First-principles data

compound & case & functional & remark & result \\
\hline
aluminum arsenide & S incorporated on the As sublattice, lowest-energy configuration for each charge state & hybrid DFT (HSE06) & not checked against measurements & relaxation volume for q = +1, E$_F$ at the VBM -5.7 Å³; charge-state +1 relaxation volume, Fermi level pinned to the conduction band edge -9.1 Å³; rate of change of the formation energy with equibiaxial tensile strain in (001), charge +1, Fermi level at the top of the valence band 28 meV/%; strain coefficient of the formation energy for uniaxial stress along [110], tension positive, charge state q = +1, E$_F$ = VBM 14 meV/% \\
gallium arsenide & interstitial Pt atom, in the energetically most favorable arrangement on its migration route & hybrid DFT (HSE06) & the same calculation in r2SCAN missed its lab check & relaxation volume in charge state 0 16.7 Å³ \\
4H-silicon carbide & complex of a C self-interstitial and Al incorporated on the Si sublattice, lowest-energy configuration for each charge state & DD-r²SCAN & not checked against measurements & relaxation volume for q = -1, E$_F$ at the VBM 14.4 Å³; charge-state -1 relaxation volume, Fermi level pinned to the conduction band edge 13.9 Å³; rate of change of the formation energy with equibiaxial tensile strain in (001), charge -1, Fermi level at the top of the valence band -399 meV/%; minimum ∂E$_{form}$/∂ε over orientations, uniaxial tension along [100] with lateral relaxation, charge state -1, Fermi level at E$_v$ -265 meV/%; strain coefficient of the formation energy (tension positive) for uniaxial loading along [100] with free lateral relaxation, most positive over orientations, charge -1, Fermi level at E$_V$ -106 meV/% \\
cubic boron arsenide & Sb incorporated on the B sublattice, lowest-energy configuration for each charge state & DD-r²SCAN & not checked against measurements & relaxation volume for q = +1, E$_F$ at the VBM 25.6 Å³; charge-state +1 relaxation volume, Fermi level pinned to the conduction band edge 24.6 Å³; rate of change of the formation energy with equibiaxial tensile strain in (001), charge +1, Fermi level at the top of the valence band -357 meV/%; strain coefficient of the formation energy for uniaxial stress along [110], tension positive, charge state q = +1, E$_F$ = VBM -175 meV/% \\